Calculated properties

SOGGA gives BaSrMg2Bi4(1 0 0) surface (I4mm) (t_film = 4.6 Å) an electron affinity (EA) of 3.76 eV. GGA-PBEsol gives RuIrO4(1 1 0) surface (I41md) (t_film = 8.9 Å) a density of electronic states g(E) within roughly 0.2 eV on either side of the Fermi level of 0.771 states/eV per atom. GGA-PBEsol gives CaMgLa2 (P4mm) a lowest optical phonon frequency at Γ (imaginary shown as negative) of 64.42 1/cm. r2SCAN meta-GGA gives Y2ZrCo2 (Immm) a mean atomic volume of 20.4 Å³/atom. HSE06 hybrid DFT gives Br substituting for Te (site 2 of 2) in PdTe2 (Pnma) (1 in 16) a density of electronic states g(E) within roughly 0.4 eV on either side of the Fermi level of 0.374 states/eV per atom. HSE06 hybrid DFT gives CaCo2BP (I4mm) a density of electronic states g(E) within roughly 0.2 eV on either side of the Fermi level of 0.212 states/eV per atom. GGA-PBEsol gives a (110) film of Hf2MnRh (about 9 Å thick, with iron in place of the outermost manganese) a magnetization M of 0.09 Bohr magnetons per atom. r2SCAN meta-GGA gives La2Pt4GeSi3 (P-4m2) a length of lattice vector a of 4.334 Å and a lattice constant c of 9.880 Å. GGA-PBEsol predicts that Sb substituting for Ge in Mg3CuAl3Ge2 (P31m) (1 in 6) has a density of electronic states g(E) within roughly 0.4 eV on either side of the Fermi level of 0.285 states/eV per atom. HSE06 hybrid DFT gives a (101) film of WRh3Al2 (thickness ≈ 11 Å, indexed as {301} in the underlying tetragonal cell, Ga substituted for the outermost Al) a density of electronic states g(E) within roughly 0.2 eV on either side of the Fermi level of 0.269 states/eV per atom. SevenNet-0 (machine-learned potential) gives a neutral La vacancy in La4AgGa (P4/mcc) (24-atom cell, from the pure elements) (remark: doubtful: it relaxed to a cell whose proportions differ from the given one's by over 8%) an E_form of 1.01 eV. r2SCAN meta-GGA predicts that YCuS2(1 0 0) surface (Pnma) (t_film = 13.3 Å) has an electron affinity (EA) of 3.54 eV. GGA-PBEsol predicts that the Nb_{Cr}^0 defect (site 2 of 2) in NbMoCr2N2 (P4mm) (24-atom supercell) has a density of electronic states g(E) within roughly 0.4 eV on either side of the Fermi level of 0.454 states/eV per atom. GGA-PBEsol gives the Va_{Ca}^0 defect in CaMg2Pt (Pnma) (32-atom supercell) a density of electronic states g(E) within roughly 0.4 eV on either side of the Fermi level of 0.479 states/eV per atom. HSE06 hybrid DFT predicts that BaZrIr(1 0 0) surface (P4/nmm) (t_film = 11.7 Å) has a density of electronic states g(E) within roughly 0.2 eV on either side of the Fermi level of 0.921 states/eV per atom. r2SCAN meta-GGA predicts that Pd3PtGe2(0 0 1) surface (C2/c) (t_film = 7.6 Å) has a γ_surf of 1.29 J m⁻².